First-principles data

* a-Ga-Zn-O (cation ratio Ga:Zn = 1:5), O atom (of a hydroxyl; neighbours Zn at 1.97 Å (which has 4 O), Zn at 2.05 Å (4 O), Zn at 2.06 Å (4 O); H at 0.980 Å; 0.98 Å from the defect) at interstitial H (charge -1; as a hydroxyl; nearest metals Zn at 2.5 Å, Zn at 2.6 Å, Zn at 2.7 Å, Zn at 3.0 Å and Zn at 3.0 Å): DFT (r2SCAN) (remark: not checked against measurements; a learned potential made the glass; it may ionize in a larger cell; metals trap two of the electrons, and in HSE06 such forms are almost never as stable as charge +1; without the cell's charged background, about 0.2 eV higher per unit of positive charge; with the core hole its sign may differ) initial-state O 1s binding-energy shift (relative to its element's mean in the defect-free film) 0.81 eV, initial-state O 1s binding-energy shift (relative to the same atom without the defect) 1.07 eV
* Ga2O3 with an amorphous structure, O atom (bonded to 3 Ga; 3.87 Å from the defect) at an O vacancy holding one H (charge -1; as H on metal; the missing O was bonded to 3 Ga; nearest metals Ga at 1.5 Å, Ga at 1.7 Å, Ga at 2.2 Å, Ga at 2.9 Å and Ga at 3.4 Å): DFT (r2SCAN) (remark: not checked against measurements; a learned potential made the glass; metals trap two of the electrons, and in HSE06 such forms are almost never as stable as charge +1; includes a lasting rearrangement of the glass; without the cell's charged background, about 0.2 eV higher per unit of positive charge; with the core hole its sign may differ) initial-state O 1s binding-energy shift (relative to its element's mean in the defect-free film) -0.37 eV, initial-state O 1s binding-energy shift (relative to the same atom without the defect) -0.14 eV
* amorphous In-Ga-Zn oxide (In:Ga:Zn = 2:3:1), O atom (bonded to 3 In and 1 Ga; 3.78 Å from the defect) at interstitial H (charge -1; as H on metal; nearest metals In at 1.8 Å, In at 2.1 Å, Ga at 2.9 Å, In at 3.0 Å and Ga at 3.4 Å): DFT (r2SCAN) (remark: not checked against measurements; a learned potential made the glass; usually not the lowest form at this charge; without the cell's charged background, about 0.2 eV higher per unit of positive charge; with the core hole its sign may differ) initial-state O 1s binding-energy shift (relative to its element's mean in the defect-free film) 0.33 eV, initial-state O 1s binding-energy shift (relative to the same atom without the defect) -0.24 eV
* amorphous InGaZnO_x (In/Ga/Zn molar ratio 1/3/2), O atom (bonded to 1 In, 1 Ga and 1 Zn; 3.39 Å from the defect) at interstitial H (charge +1; as a hydroxyl; nearest metals Ga at 2.4 Å, Zn at 2.6 Å, In at 2.6 Å, Ga at 2.7 Å and Zn at 2.9 Å): DFT (r2SCAN) (remark: not checked against measurements; a learned potential made the glass; without the cell's charged background, about 0.2 eV higher per unit of positive charge; with the core hole its sign may differ) initial-state O 1s binding-energy shift (relative to its element's mean in the defect-free film) -0.06 eV, initial-state O 1s binding-energy shift (relative to the same atom without the defect) -0.01 eV
* InGaZnO4 with an amorphous structure, O atom (bonded to 1 In, 1 Ga and 2 Zn; 3.90 Å from the defect) at interstitial H (charge -1; as a hydroxyl; nearest metals Ga at 2.6 Å, Zn at 2.6 Å, Zn at 2.8 Å, In at 2.9 Å and In at 3.1 Å): DFT (r2SCAN) (remark: not checked against measurements; a learned potential made the glass; metals trap two of the electrons, and in HSE06 such forms are almost never as stable as charge +1; without the cell's charged background, about 0.2 eV higher per unit of positive charge; with the core hole its sign may differ) initial-state O 1s binding-energy shift (relative to its element's mean in the defect-free film) -0.33 eV, initial-state O 1s binding-energy shift (relative to the same atom without the defect) -0.08 eV
* amorphous InGaZnO_x (In/Ga/Zn molar ratio 5/1/3), O atom (bonded to 3 In; to 3 In and 1 Zn without the defect; 1.67 Å from the defect) at interstitial H (charge +1; as a hydroxyl; nearest metals Zn at 2.2 Å, Ga at 2.4 Å, In at 2.5 Å, In at 2.8 Å and In at 2.9 Å): DFT (r2SCAN) (remark: not checked against measurements; a learned potential made the glass; without the cell's charged background, about 0.2 eV higher per unit of positive charge; with the core hole its sign may differ) initial-state O 1s binding-energy shift (relative to its element's mean in the defect-free film) -0.16 eV, initial-state O 1s binding-energy shift (relative to the same atom without the defect) -0.01 eV
* amorphous InGaZnO_x (In/Ga/Zn molar ratio 1/1/4), O atom (bonded to 4 Zn; to 1 In and 3 Zn without the defect; 3.54 Å from the defect) at an O vacancy (charge 0; the missing O was bonded to 4 Zn; nearest metals Zn at 1.5 Å, Zn at 1.8 Å, Zn at 1.9 Å, Zn at 3.2 Å and Zn at 3.3 Å): DFT (r2SCAN) (remark: not checked against measurements; a learned potential made the glass; with the core hole its sign may differ) initial-state O 1s binding-energy shift (relative to its element's mean in the defect-free film) -0.28 eV, initial-state O 1s binding-energy shift (relative to the same atom without the defect) -0.24 eV
* a-Ga-Zn-O (cation ratio Ga:Zn = 2:1), O atom (bonded to 2 Ga and 1 Zn; 2.72 Å from the defect) at an O vacancy (charge +2; the missing O was bonded to 1 Ga and 2 Zn; nearest metals Ga at 1.9 Å, Zn at 2.9 Å, Ga at 2.9 Å, Zn at 3.0 Å and Zn at 3.1 Å): DFT (r2SCAN) (remark: not checked against measurements; a learned potential made the glass; without the cell's charged background, about 0.2 eV higher per unit of positive charge; with the core hole its sign may differ) initial-state O 1s binding-energy shift (relative to its element's mean in the defect-free film) -0.13 eV, initial-state O 1s binding-energy shift (relative to the same atom without the defect) 0.27 eV
* amorphous Ga-Zn oxide (Ga:Zn = 5:1), O atom (bonded to 2 Ga and 1 Zn; 2.64 Å from the defect) at interstitial H (charge -1; as H on metal; nearest metals Ga at 1.6 Å, Ga at 2.4 Å, Ga at 2.9 Å, Ga at 3.0 Å and Zn at 3.1 Å): DFT (r2SCAN) (remark: not checked against measurements; a learned potential made the glass; usually not the lowest form at this charge; without the cell's charged background, about 0.2 eV higher per unit of positive charge; with the core hole its sign may differ) initial-state O 1s binding-energy shift (relative to its element's mean in the defect-free film) -0.21 eV, initial-state O 1s binding-energy shift (relative to the same atom without the defect) -0.04 eV
* amorphous In-Ga-Zn oxide (In:Ga:Zn = 1:2:1), O atom (bonded to 2 Ga and 1 Zn; 3.64 Å from the defect) at interstitial H (charge -1; as H on metal; nearest metals Zn at 1.5 Å, Ga at 2.1 Å, In at 3.3 Å, Zn at 3.4 Å and Ga at 3.5 Å): DFT (r2SCAN) (remark: not checked against measurements; a learned potential made the glass; usually not the lowest form at this charge; includes a lasting rearrangement of the glass; without the cell's charged background, about 0.2 eV higher per unit of positive charge; with the core hole its sign may differ) initial-state O 1s binding-energy shift (relative to its element's mean in the defect-free film) 0.31 eV, initial-state O 1s binding-energy shift (relative to the same atom without the defect) 0.09 eV
* a-In-Ga-O (cation ratio In:Ga = 1:2), O atom (bonded to 3 Ga; 3.62 Å from the defect) at an O vacancy holding two H (charge +2; as one H on metal and a hydroxyl; the missing O was bonded to 4 Ga; nearest metals Ga at 1.8 Å, Ga at 2.0 Å, Ga at 2.2 Å, Ga at 2.2 Å and Ga at 3.3 Å): DFT (r2SCAN) (remark: not checked against measurements; a learned potential made the glass; without the cell's charged background, about 0.2 eV higher per unit of positive charge; with the core hole its sign may differ) initial-state O 1s binding-energy shift (relative to its element's mean in the defect-free film) 0.62 eV, initial-state O 1s binding-energy shift (relative to the same atom without the defect) 0.13 eV
* amorphous InGaZnO_x (In/Ga/Zn molar ratio 4/2/3), O atom (bonded to 2 In, 1 Ga and 1 Zn; to 2 In and 1 Ga without the defect; 3.63 Å from the defect) at interstitial H (charge -1; as a hydroxyl; nearest metals In at 2.6 Å, In at 2.7 Å, In at 3.0 Å, Zn at 3.0 Å and In at 3.2 Å): DFT (r2SCAN) (remark: not checked against measurements; a learned potential made the glass; metals trap two of the electrons, and in HSE06 such forms are almost never as stable as charge +1; without the cell's charged background, about 0.2 eV higher per unit of positive charge; with the core hole its sign may differ) initial-state O 1s binding-energy shift (relative to its element's mean in the defect-free film) -0.54 eV, initial-state O 1s binding-energy shift (relative to the same atom without the defect) -0.14 eV